Task: estimate the HSE result for NbI3Br [C2].
Answer: theoretical band gap 1.37 eV

Task: estimate the GGA-PBE result for EuSiF6 [R-3].
Answer: theoretical band gap 0.70 eV

Task: estimate the DD-r²SCANH with spin-orbit coupling result for beta-NaFeO2-type LiInS2.
Answer: theoretical band gap 4.08 eV
As measured, it has a band gap of 3.57 eV (orthorhombic).

Task: estimate the r²SCAN+rVV10 result for Sr3CeS7 [Imm2].
Answer: theoretical band gap 1.12 eV

Q: What does r²SCAN+rVV10 give for Bi-IV [Cmce]?
A: The theoretical band gap is 0.00 eV.
In experiments on Bi (phase not stated), the band gap is 0.8 eV (monolayer, planar honeycomb bonded to SiC(0001), topologically nontrivial gap).

Task: estimate the r²SCAN result for Ca8NiC [P-3m1].
Answer: theoretical band gap 0.00 eV

Task: estimate the HSE result for BiOF [Pnma].
Answer: theoretical band gap 4.57 eV
In the lab, BiOF (P4/nmm) shows a band gap of 3.4 eV.

Task: estimate the GGA-PBE result for SrGaSiH [P3m1].
Answer: theoretical band gap 0.46 eV

Q: What does r²SCAN give for B2 MgAg [Pm-3m]?
A: The theoretical band gap is 0.00 eV.
When MgAg (Pm-3m) is measured, the band gap is 0 eV (metallic, no gap).

Q: What does r²SCAN+rVV10 give for Cs4Sn3I2Br10 [C2/m]?
A: The theoretical band gap is 0.35 eV.

Task: estimate the HSE result for ThRhAs [F-43m].
Answer: theoretical band gap 1.19 eV

Task: estimate the GW (G₀W₀@r²SCAN) result for SiO(SO4) [I422] (start: r²SCAN).
Answer: theoretical band gap 10.05 eV